DFT results

compound & symmetry & case & method & result \\
\hline
alpha-TiAu & - & - & PBEsol+DMFT & largest paramagnetic-state d-shell local moment at long times 0.122 μ_B; largest equal-time local magnetic moment of any d shell 1.659 μ_B; quasiparticle mass enhancement 1/Z 1.155 \\
ZrTaV4 & I-4m2 & - & PBEsol+DMFT & largest paramagnetic-state d-shell local moment at long times 0.281 μ_B; largest equal-time local magnetic moment of any d shell 1.892 μ_B; quasiparticle mass enhancement 1/Z 1.205 \\
Mn$_{6}$NiAs$_{2}$ & P$\bar{6}$2m & - & PBEsol+DMFT & largest paramagnetic-state d-shell local moment at long times 3.045 μ_B; largest equal-time local magnetic moment of any d shell 3.318 μ_B \\
TiAlO3 & Pnma, #62 & ε_[010] = +3%, uniaxial & PBEsol+DMFT & largest paramagnetic-state d-shell local moment at long times 0.970 μ_B; largest equal-time local magnetic moment of any d shell 1.318 μ_B \\
CaBi$_{3}$Fe$_{3}$TiO$_{12}$ & R3 & - & PBEsol+DMFT & largest paramagnetic-state d-shell local moment at long times 4.692 μ_B; largest equal-time local magnetic moment of any d shell 4.721 μ_B \\
WNb2S4Se2 & P3m1 & - & PBEsol+DMFT & largest paramagnetic-state d-shell local moment at long times 0.239 μ_B; largest equal-time local magnetic moment of any d shell 1.692 μ_B; quasiparticle mass enhancement 1/Z 1.150 \\
CrCo$_{3}$S$_{4}$ & P$\bar{4}$3m & +1% (001) biaxial strain & PBEsol+DMFT & largest paramagnetic-state d-shell local moment at long times 0.450 μ_B; largest equal-time local magnetic moment of any d shell 1.924 μ_B; quasiparticle mass enhancement 1/Z 1.609 \\
HfCo2Ga & P4/mmm & - & PBEsol+DMFT & largest paramagnetic-state d-shell local moment at long times 0.194 μ_B; largest equal-time local magnetic moment of any d shell 1.411 μ_B; quasiparticle mass enhancement 1/Z 1.337 \\
BaMo$_{2}$O$_{4}$ & Imma & - & PBEsol+DMFT & largest paramagnetic-state d-shell local moment at long times 2.537 μ_B; largest equal-time local magnetic moment of any d shell 2.769 μ_B \\
WCoCu & I4mm & constrained to the WRuCu lattice & PBEsol+DMFT & largest paramagnetic-state d-shell local moment at long times 0.304 μ_B; largest equal-time local magnetic moment of any d shell 1.502 μ_B; quasiparticle mass enhancement 1/Z 1.200 \\
Rb4ZrTiP4 & I222 & - & PBEsol+DMFT & largest paramagnetic-state d-shell local moment at long times 0.000 μ_B; largest equal-time local magnetic moment of any d shell 1.525 μ_B \\
CrMnF$_{6}$ & R$\bar{3}$ & - & PBEsol+DMFT & largest paramagnetic-state d-shell local moment at long times 3.900 μ_B; largest equal-time local magnetic moment of any d shell 3.942 μ_B \\
PdAu$_{2}$F$_{5}$ & C2/m & under uniaxial strain of +2% in the [100] direction, other dimensions fixed & PBEsol+DMFT & largest paramagnetic-state d-shell local moment at long times 1.722 μ_B; largest equal-time local magnetic moment of any d shell 1.801 μ_B \\
TiMnFePt & Pmmm & under uniaxial strain of +2.4% in the [001] direction, other dimensions fixed & PBEsol+DMFT & largest paramagnetic-state d-shell local moment at long times 3.279 μ_B; largest equal-time local magnetic moment of any d shell 3.497 μ_B \\
layered perovskite Sr$_{2}$VO$_{4}$ & - & - & PBEsol+DMFT & largest paramagnetic-state d-shell local moment at long times 0.688 μ_B; largest equal-time local magnetic moment of any d shell 1.577 μ_B; quasiparticle mass enhancement 1/Z 2.135 \\
HfCrNi$_{6}$ & Pmm2 & - & PBEsol+DMFT & largest paramagnetic-state d-shell local moment at long times 1.919 μ_B; largest equal-time local magnetic moment of any d shell 2.760 μ_B; quasiparticle mass enhancement 1/Z 2.318 \\
AlMnPd$_{6}$ & P4/mmm & - & PBEsol+DMFT & largest paramagnetic-state d-shell local moment at long times 3.989 μ_B; largest equal-time local magnetic moment of any d shell 4.082 μ_B \\
CdSrCrSnO6 & F-43m & - & PBEsol+DMFT & largest paramagnetic-state d-shell local moment at long times 1.936 μ_B; largest equal-time local magnetic moment of any d shell 2.285 μ_B \\
TiCo$_{4}$Cu & F$\bar{4}$3m & - & PBEsol+DMFT & largest paramagnetic-state d-shell local moment at long times 0.534 μ_B; largest equal-time local magnetic moment of any d shell 1.626 μ_B; quasiparticle mass enhancement 1/Z 1.884 \\
PtNi$_{3}$S$_{6}$ & R3 & - & PBEsol+DMFT & largest paramagnetic-state d-shell local moment at long times 0.205 μ_B; largest equal-time local magnetic moment of any d shell 1.070 μ_B; quasiparticle mass enhancement 1/Z 1.269 \\
Cu$_{9}$Se$_{8}$ & Fm$\bar{3}$m & - & PBEsol+DMFT & largest paramagnetic-state d-shell local moment at long times 0.019 μ_B; largest equal-time local magnetic moment of any d shell 0.437 μ_B; quasiparticle mass enhancement 1/Z 1.012 \\
CoPd$_{5}$ & C2/m & - & PBEsol+DMFT & largest paramagnetic-state d-shell local moment at long times 1.924 μ_B; largest equal-time local magnetic moment of any d shell 2.022 μ_B \\
Cr$_{2}$Fe$_{3}$Co$_{2}$ & Cm & - & PBEsol+DMFT & largest paramagnetic-state d-shell local moment at long times 1.320 μ_B; largest equal-time local magnetic moment of any d shell 2.139 μ_B; quasiparticle mass enhancement 1/Z 2.652 \\
Cr6O & P-31m & - & PBEsol+DMFT & largest paramagnetic-state d-shell local moment at long times 0.461 μ_B; largest equal-time local magnetic moment of any d shell 2.127 μ_B; quasiparticle mass enhancement 1/Z 1.538 \\